DFT results

r2SCAN+rVV10 predicts that GdNa₃Br₆ (P2₁/c, #14) has a Q$_{ox}$ (first step, Na extraction) of 114 mAh/g and a gravimetric sodium storage capacity in the initial reduction step of 19 mAh/g.
r2SCAN+rVV10 gives Na8SnO6 (R-3) a Q$_{ox}$ (first step, Na extraction) of 202 mAh/g and a gravimetric sodium storage capacity in the initial reduction step of 134 mAh/g.